Computed values

Compound; Symmetry; Functional; Remark; ΔH_mix relative to Pd₄Cu (I4/mmm) and Pd₄Au (I4/mmm) [meV/atom]
Au1 Cu1 Pd8; Cmmm; DFT-LDA; doubtful: it includes the strain energy of another functional's geometry; -1.204